Q: What does r2SCAN+rVV10 give for CH₂ClF [P2₁, No. 4]?
A: The average partial charge on carbon by Bader partitioning is 0.69 e, the average partial charge on hydrogen by Bader partitioning is 0.13 e, the average partial charge on chlorine by Bader partitioning is -0.26 e and the average partial charge on fluorine by Bader partitioning is -0.68 e.

Q: What does r2SCAN meta-GGA give for V6MnFe [Pm-3]?
A: The average partial charge on vanadium by Bader partitioning is 0.41 e, the average partial charge on manganese by Bader partitioning is -1.10 e and the average partial charge on iron by Bader partitioning is -1.38 e.

Task: estimate the r2SCAN meta-GGA result for Ti₆PdGe [Pm3̄, No. 200].
Answer: average partial charge on titanium by Bader partitioning 0.71 e, average partial charge on palladium by Bader partitioning -2.40 e and average partial charge on germanium by Bader partitioning -1.84 e

Q: What does r2SCAN meta-GGA give for CaPdAl₂ [Pnma, No. 62]?
A: The average partial charge on calcium by Bader partitioning is 1.36 e, the average partial charge on palladium by Bader partitioning is -3.04 e and the average partial charge on aluminum by Bader partitioning is 0.84 e.

Q: What does r2SCAN+rVV10 give for Sb₄O₅F₂ [P2₁/c, No. 14]?
A: The average partial charge on antimony by Bader partitioning is 2.02 e, the average partial charge on oxygen by Bader partitioning is -1.29 e and the average partial charge on fluorine by Bader partitioning is -0.81 e.

Task: estimate the r2SCAN+U result for Cu₃(PO₄)₂ [P2₁/c, No. 14].
Answer: average partial charge on copper by Bader partitioning 1.32 e, average partial charge on phosphorus by Bader partitioning 3.87 e and average partial charge on oxygen by Bader partitioning -1.46 e

Q: What does r2SCAN meta-GGA give for Ta₄NbSn [C2/m, No. 12]?
A: The average partial charge on tantalum by Bader partitioning is 0.14 e, the average partial charge on niobium by Bader partitioning is 0.26 e and the average partial charge on tin by Bader partitioning is -0.82 e.

Task: estimate the r2SCAN+rVV10 result for CsScInTe₃ [P2₁/m, No. 11].
Answer: average partial charge on cesium by Bader partitioning 0.78 e, average partial charge on scandium by Bader partitioning 1.69 e, average partial charge on indium by Bader partitioning 0.48 e and average partial charge on tellurium by Bader partitioning -0.98 e

Task: estimate the r2SCAN meta-GGA result for Pu₂O₂(CN₂) [P3̄m1, No. 164].
Answer: average partial charge on plutonium by Bader partitioning 2.10 e, average partial charge on carbon by Bader partitioning 1.71 e, average partial charge on oxygen by Bader partitioning -1.34 e and average partial charge on nitrogen by Bader partitioning -1.62 e

Q: What does r2SCAN meta-GGA give for KCu₄AsS₄ [P2₁, No. 4]?
A: The average partial charge on potassium by Bader partitioning is 0.83 e, the average partial charge on copper by Bader partitioning is 0.44 e, the average partial charge on arsenic by Bader partitioning is 0.71 e and the average partial charge on sulfur by Bader partitioning is -0.83 e.

Q: What does r2SCAN meta-GGA give for Sr2CuAg4Al5 [Amm2]?
A: The average partial charge on strontium by Bader partitioning is 1.40 e, the average partial charge on copper by Bader partitioning is -1.11 e, the average partial charge on silver by Bader partitioning is -1.39 e and the average partial charge on aluminum by Bader partitioning is 0.77 e.

Task: estimate the r2SCAN+rVV10 result for C₈H₆Br₂Cl₂CuN₄ [P2₁/c, No. 14].
Answer: average partial charge on copper by Bader partitioning 0.96 e, average partial charge on carbon by Bader partitioning 0.60 e, average partial charge on nitrogen by Bader partitioning -1.28 e, average partial charge on hydrogen by Bader partitioning 0.15 e, average partial charge on bromine by Bader partitioning -0.56 e and average partial charge on chlorine by Bader partitioning -0.20 e